Computed values

Sc5Ru4In (P4/mmm), (110) surface, 9.1 Å film by HSE06 → computed electronic band gap 0.00 eV
Y₂STe₂ (R3m) by HSE06+D3(BJ) → computed electronic band gap 1.96 eV
Bi₅SbSe₂Te₇ (Cm) by HISS → computed electronic band gap 0.72 eV
TiNb3Ga2, (010) film, about 13 Å thick (on the ordered crystal's own axes) by HSE06 → computed electronic band gap 0.00 eV